- adsorbed Mg 2-mer on O-modified W(110) (2×1 adlayer, θ = 1/2, threefold-coordinated sites), lowest-energy isomer located, incl. any surface reaction: RPBE (remark: the same calculation in r2SCAN+rVV10 missed its lab check; it reacts with the surface, and a lower structure may well be missing) Eb = [n E_adatom/slab − E_cluster/slab − (n − 1) E_slab]/n 0.16 eV, formation energy per atom relative to the bulk metal -0.12 eV, cohesive energy per atom of the adsorbed cluster, including its bonding to the surface, vs. free atoms (positive = bound) 1.45 eV